First-principles data

Q: What does PBEsol give for trigonal SrY₂S₃ (P3̄m1, #164) (ordered P3m1 structure with 33% unlike-atom pairs)?
A: The energy of formation is -2.16 eV per atom.

Q: What does mBEEF give for alpha-cristobalite silicon dioxide (P4₁2₁2, #92) (strained +2.25% in shear between [001] and [100])?
A: The hole mass (harmonic mean over directions) is 1.801 m_e, the energy relative to the unstrained cell is 1.841 meV/atom and the shear stress is 1.775 GPa.